KBa6CaBi3Te3 (R3), (01-12) surface
functional: r2SCAN+rVV10
E_surf: 0.54 J/m²

rhombohedral Zr2N3H2 (R-3m), (0001) surface plane
functional: r2SCAN+D4
vacuum work function: 2.39 eV